DFT results

compound	space group	case	functional	result
monoclinic ordered Hg₀.₅Zn₀.₅Se (010) surface	#8	10.3 Å slab	DFT-r2SCAN	E_vac − E_CBM 4.49 eV
tetragonal LaPd₄Sn₆	#121	-	HISS	DOS near E_F (about ±0.4 eV) 0.387 states/eV per atom